DFT results

With RPBE ΔSCF on r²SCAN+rVV10 geometries, we obtain for a surface Ti atom (bonded to 5 N and H; 0.1 Å below the adsorbate-free surface's top heavy atom) beside the adsorbed product of the step SiH2(NEt2)2 → SiH2(NEt2)* + NEt2* on clean (100) surface of TiN (adsorbate coverage of 0.86 per nm²) (remark: its lab check passed, but had no case like this; the program warned about the relaxation's electronic state; the product may have lower forms) a Ti 2p3/2 chemical shift referenced to the substrate's own Ti 2p3/2 line of -0.12 eV.